Computed values

extra Ca atom in OSG (SiCOH) with a CH3:Si ratio of 1:3, net charge +2, Fermi energy at midgap, cell average over ground-state sites | DD-PBE0 on r²SCAN geometries (remark: not checked against measurements; the glass is a bond-switching model) | E_sol vs. isolated Ca atom -4.17 eV
gaseous Al(CH3CH(CH2)CH3)Br2, 10 Pa in 100 Pa of N2 | unimolecular rate theory on CCSD(T)//PBE0-D3(BJ) (remark: the same calculation in ωB97M-V missed its lab check on main-group rates) | common logarithm of the total one-step unimolecular decomposition rate constant, in s⁻¹, at 100 °C -5.0 | common logarithm of the total one-step unimolecular decomposition rate constant, in s⁻¹, at 200 °C -1.3 | common logarithm of the total one-step unimolecular decomposition rate constant, in s⁻¹, at 300 °C 1.1 | common logarithm of the total one-step unimolecular decomposition rate constant, in s⁻¹, at 400 °C 2.8 | temperature giving a total first-order rate constant of 0.01 s⁻¹ for one-step unimolecular decomposition 180 °C
Pd₂Si (P-62m), free-standing 0.9 nm thick (0001) film, 5 atomic planes, Pd/Si termination top and bottom, bulk-truncated distance to the next Pd/Si layer 1.75 Å, 300 K, I ∥ [11-20] | RPBE on rescaled r²SCAN geometries (remark: not checked against measurements) | width-normalized ballistic conductance at ΔEF = -0.2 eV 4.82 G₀/nm | width-normalized ballistic conductance at ΔEF = -0.1 eV 3.23 G₀/nm | width-normalized ballistic conductance at ΔEF = +0.1 eV 4.49 G₀/nm | width-normalized ballistic conductance at ΔEF = +0.2 eV 5.18 G₀/nm
Cu (Fm-3m), Mg on Cu's site at the top of the slip by 1/6[11-2] on (111) | r2SCAN meta-GGA (remark: not checked against measurements) | E_seg at the site nearest the fault plane, negative for binding -0.075 eV | Δγ per 1% of sites (dilute random solution estimate) -3.7 mJ/m²
P-O bond-breaking step in PSG wet etching by water alone (cluster model PO(OH)₂-OSi(OH)₃), extra explicit H2O: 3, medium: pure water, mechanism: associative | ωB97M-V/SMD//B3LYP-D4 (remark: this method missed its lab check) | relative Gibbs energy of the pre-reactive complex (25 °C, separated reactants as zero) -23.6 kJ mol⁻¹ | Gibbs energy of activation for TS1 measured from the separated reactants (P-O formation and H transfer, 25 °C) 114.3 kJ mol⁻¹ | relative Gibbs energy of intermediate 1 (adduct, 25 °C, separated reactants = 0) 109.2 kJ mol⁻¹ | ΔG of the second intermediate vs. separated reactants (adduct, 25 °C) 74.9 kJ mol⁻¹ | TS3 free energy vs. free reactants (H transfer with P-O bond rupture, 25 °C) 105.5 kJ mol⁻¹ | relative free energy of the product complex (PC) at 25 °C, with the sum of the isolated reactants set to zero 0.5 kJ mol⁻¹
Cl substituting for Al at the metastable form of the coincidence interface of Al3Sc(111) with N-terminated wurtzite AlN(000-1), lowest-energy site, one solute atom per 1.16 nm², 4:13 surface unit cell match, twist angle 13.9°, AlN strain 3.2% and 3.2% | r2SCAN meta-GGA (remark: an idealized interface, with no sites tried inside the AlN; the clean interface may be only metastable) | r_min(Cl–Al) measured from the solute 2.44 Å | r_min(Cl–Sc) measured from the solute 2.54 Å | r_min(Cl–N) measured from the solute 2.91 Å | Q_Bader(Cl solute) -0.94 e | atomic volume of the Cl solute (Voronoi) 20.7 Å^3
fragmentation of gaseous GeHF₃⁺ to GeHF₂⁺ and a neutral F atom | ωB97M-V//ωB97X-D3(BJ) (remark: not checked against measurements) | dissociation energy at 0 K 1.13 eV
I2 stacking fault on (0001) in a random wurtzite Ga0.917B0.083N alloy, no segregation | HSE06 on r²SCAN geometries (remark: the same calculation in r2SCAN missed its lab check; one plane may not have kept its fault) | stacking fault energy (SFE) 51.9 mJ/m²
isolated slab with 6 metal-atom layers built from bulk P42/nmc ZrO₂ in the (110) orientation, orientation given for a 3.6 × 3.6 × 5.2 Å bulk cell, 1 × 2 nitrogen atoms replacing 1 × 3 oxygen atoms per 26 Å² cell on each face | LDA on r²SCAN+rVV10 geometries (remark: not checked against measurements) | relative energy of the parent bulk polymorph, referenced to bulk monoclinic P21/c 54.7 meV per cation
Pca2_1 HfO₂ (100) slab in vacuum (6 cation layers), P ∥ c, 2 NH₃(ads) per face, 25 Å² cell | r²SCAN+rVV10 (remark: not checked against measurements; it may have no barrier to the lower form; sensitive to the arrangement of H; only metastable; the k-mesh can miss a band edge) | electron affinity from the bulk CBM, averaged over both surfaces -0.27 eV
gas-phase ion-pair formation e⁻ + LaHEt2 → LaEt2⁺ + H⁻ + e⁻ | ωB97M-V//ωB97X-D3(BJ) (remark: not checked against measurements) | thermochemical threshold at 0 K 6.90 eV
bare Co(0001) substrate, ordered monolayer of the phosphonic acid C11H25O4P (R-PO(OH)2 → RPO3H* + ½ H2, R = 11-hydroxyundecyl), grafting density 4.76 molecules/nm², 1 per simulation cell | BEEF-vdW on rev-vdW-DF2 geometries (remark: this kind of calculation missed its lab check; such changes were mostly too negative) | work function difference (coated minus uncoated) -1.08 eV
Pt(111)/w-Al₀.₆₇Sc₀.₃₃N(0001)/Pt(111) capacitor in short circuit, 8 cation planes thick, ordered alloy with zigzag chains of the rarer cation, fcc Pt strained to fit the film, abrupt single-domain model, with Si in place of all the outermost cations at its top interface, polarized toward the top interface | TASK on r²SCAN+rVV10 geometries (remark: not checked against measurements; an electrode reconstructed) | electric field across the film thickness (negative when opposing the polarisation) 4.2 MV/cm
GaN (P6₃mc), Bi on N's site at the I1 stacking fault on (0001), charge state 0 | r2SCAN meta-GGA | bismuth Bader net charge at the nearest site to the fault plane -0.74 e | nearest-neighbour distance of Bi at the site closest to the fault plane 2.41 Å | Bader charge on Bi in the bulk-like region far from the fault -0.75 e | nearest-neighbor distance of Bi far from the fault 2.411 Å | ΔV_rel at a site remote from the fault plane 26.7 Å^3
second transition state in the aqueous cleavage of the Al-N bond of [Al(OH)3-NH2]⁻ (a cluster model of AlN in an alkali) by HF with H3O⁺, 3 further explicit waters, etchant at 1 mol/L, its parts already together, a path on which the metal first binds the new group; at this point: Al-N breaks | ωB97M-V/SMD//B3LYP-D4 | bond order (Wiberg) of the Al–N linkage to the departing fragment 0.10 | IAO atomic charge at the Al centre 1.56 e | IAO partial charge of the leaving nitrogen atom -0.84 e
α-quartz GeO₂ (P3₁21), missing oxygen atom (v_{O}), charge +2, atom: O with 3 Ge at 1.87 to 1.93 Å, 1.9 Å from the defect | HSE06 ΔSCF on r²SCAN geometries (remark: such values missed their lab check) | change in oxygen 1s binding energy from its perfect-crystal value 2.53 eV
lone rhodium adatom at a B step on Rh(111) whose edge has ruthenium in every second site | transition-state theory on PBEsol (remark: the same calculation in r2SCAN+rVV10 missed its lab check on barriers; the added element's arrangement is assumed) | step-edge diffusion hop rate per path along the lower side of the step at 25 °C 0.047 s⁻¹ | step-edge diffusion hop rate per path along the lower side of the step at 100 °C 25 s⁻¹ | step-edge diffusion hop rate per path along the lower side of the step at 250 °C 32000 s⁻¹ | step-edge diffusion hop rate per path along the lower side of the step at 400 °C 1.7e+06 s⁻¹
the gas-phase silylation CuCl + SiH2Cl2 → Cu(SiHCl2) + HCl | transition-state theory with Eckart tunneling on ωB97M-V//ωB97X-D3(BJ) (remark: not checked against measurements) | log10 of the bimolecular rate constant in cm³/(molecule·s) at 100 °C (high-pressure limit) -26.0 | log10 of the bimolecular rate constant in cm³/(molecule·s) at 200 °C (high-pressure limit) -23.2 | log10 of the bimolecular rate constant in cm³/(molecule·s) at 300 °C (high-pressure limit) -21.4 | log10 of the bimolecular rate constant in cm³/(molecule·s) at 400 °C (high-pressure limit) -20.1
amorphous InGaZnO4 of low density (5.24 g/cm³), O atom (bonded to 2 Ga and 1 Zn; 3.15 Å from the defect) at an O vacancy (charge 0; the missing O was bonded to 2 Ga and 1 Zn; nearest metals Ga at 1.5 Å, Ga at 1.6 Å, Zn at 1.9 Å, Zn at 3.1 Å and Ga at 3.7 Å) | r2SCAN meta-GGA (remark: not checked against measurements; a learned potential made the glass; with the core hole its sign may differ) | ΔEB(O 1s, initial state) with respect to the pristine-film O average 0.03 eV | defect-induced initial-state shift in the O 1s binding energy of the same atom -0.17 eV
wurtzite GaN with Lu on 16.7% of the cation sites, stress-free, one quasi-random Ga40Lu8N48 cell, single domain | r²SCAN+rVV10 (remark: this method missed its lab check) | piezoelectric charge constant d33 6.5 pm/V | piezoelectric charge constant d31 -2.9 pm/V | piezoelectric charge constant d15 -3.7 pm/V | piezoelectric strain coefficient d33,f of a laterally clamped film, along c 4.26 pm/V
surface reaction SiFI(a) → SiF(a) + I(a) on the Si termination of hexagonal MoSi₂(10-11) | RPBE//rev-vdW-DF2 (remark: the surface itself rearranges) | intrinsic activation energy of the surface step, from the adsorbed reactant 0.32 eV
NH₂-terminated α-cristobalite SiO₂(101) (4.9 NH₂/nm²), reaction NH2* + aniline → NHPh* + NH3, surface cell area 1.63 nm² | r²SCAN+rVV10 (remark: not checked against measurements; the slab has a lower form; the surface is metastable, as it has a lower form) | adsorbed-product state energy with respect to the isolated reactants -0.69 eV | ΔE, separated reactants → separated products -0.25 eV | desorption energy E_des of the gas-phase product 0.44 eV
the reaction Ru(CH2CHCHCH2)(PhEt)(g) + 5 H2(g) → Ru(s) + PhEt(g) + 4 CH4(g), PhEt: ethylbenzene | ωB97M-V with measured sublimation enthalpies (remark: this method missed its lab check) | reaction enthalpy at 298 K -5.56 eV
TiN(111) with a full monolayer of O at the next-layer N lattice sites and 1/3 ML H bonded to O, reaction pyridine → C5H4N* + H* (by C-H scission), surface cell area 0.93 nm² | rev-vdW-DF2//r²SCAN+rVV10 (remark: not checked against measurements) | adsorbed-product state energy with respect to the isolated reactants 0.93 eV
carbon-doped oxide (SiCOH) with two CH3 for every three Si (amorphous Si₂₇C₁₈O₄₅H₅₄ model), reaction Si-CH3 + H2O → Si-OH + CH4 of one molecule with one Si-CH3 bond, attack at the Si of one SiO3C1 unit, 1.83 Å bond picked for low saddle-point energy, leaving C attached to 3 H and 1 Si at 110°, 111° and 113° to this bond | r²SCAN+rVV10 (remark: this method missed its lab check on reaction energies; the glass is a bond-switching model) | reaction energy (relative to the gas-phase molecule and pristine glass, by-product in the gas phase, negative if exothermic) -1.33 eV
am-In₂O₃, In atom (bonded to 6 O at 2.14 to 2.30 Å), pristine, quenched model 2 | HSE06 on r²SCAN geometries (remark: such values missed their lab check, which had only other elements; a learned potential made the glass) | C_Q (e²qQ/h) of ¹¹⁵In -151 MHz
Mg₃Co₂Ga₇ (C2/c), DFT-r2SCAN optimised structure, a0 < c0 < b0 | r²SCAN + spin-orbit coupling + Boltzmann transport with a constant mean free path (remark: the same calculation in r2SCAN missed its lab check; so anisotropic that a polycrystal's value can lie far from the mean) | effective carrier density derived from the magnitude of the averaged Hall coefficient at 295 K 5.84 ×10²² cm⁻³ | carrier Hall mobility normalised to a mean free path of 1 nm at 295 K 0.511 cm² V⁻¹ s⁻¹
Ge (Fd-3m), (111)[11-2] shear superimposed on a constant hydrostatic tensile stress of 2 GPa, other stress components relaxed, stress and strain relative to the hydrostatic state | r2SCAN meta-GGA | enthalpy change on shearing to 1.4% strain at constant pressure 0.6 meV/atom | enthalpy change on shearing to 3.5% strain at constant pressure 4.0 meV/atom | enthalpy change on shearing to 7% strain at constant pressure 15.4 meV/atom | enthalpy change on shearing to 10.5% strain at constant pressure 33.3 meV/atom | enthalpy change on shearing to 14% strain at constant pressure 56.7 meV/atom | enthalpy change on shearing to 17.5% strain at constant pressure 84.3 meV/atom
the gas-phase reaction Ti(C6H6)2 → Ti(C6H6) + C6H6 | PBE0-D3(BJ) (remark: not checked against measurements; a ground state's spin is unsure) | enthalpy of reaction at 298 K 302.2 kJ mol⁻¹ | reaction entropy ΔS at T = 298 K and p = 1 bar 198 J/(mol K)
*CH₂CHCH + *O → *CH₂CHC + *OH on Ir(111) | harmonic transition-state theory on r²SCAN+rVV10//rev-vdW-DF2 (remark: the same calculation in rev-vdW-DF2 missed its lab check on barriers) | log10 of the forward reaction rate per site in s⁻¹ at unit coverages and 200 °C -0.5 | log10 of the forward reaction rate per site in s⁻¹ at unit coverages and 300 °C 1.9 | log10 of the forward reaction rate per site in s⁻¹ at unit coverages and 400 °C 3.6 | lg(k_rev/s⁻¹) at 300 °C, site-normalised, unit coverages 2.2
AlMe3 adsorbed on hydroxylated rutile SnO2(110), with 4.7 terminal OH and 4.7 bridging OH per nm², coverage 0.78 per nm², intact | r²SCAN+rVV10 (remark: not checked against measurements; depends on the slab's thickness; at best metastable, as a reacted form is lower in r2SCAN+rVV10) | adsorption energy referenced to half a gas-phase Al2Me6 dimer -0.76 eV
the gas-phase dissociative electron attachment e⁻ + SiCl3(OAc) → SiCl3⁻ + OAc | ωB97M-V//ωB97X-D3(BJ) (remark: not checked against measurements) | thermochemical threshold at 0 K 2.06 eV